Computed values

With rev-vdW-DF2, we obtain for Lu3ScZn2In2 (space group I4mm, tetragonal) (remark: doubtful: it includes the strain energy of another functional's geometry) an energy relative to the composition-weighted average of Sc2ZnIn and Lu2ZnIn in their P4/mmm forms of 2.338 meV atom⁻¹.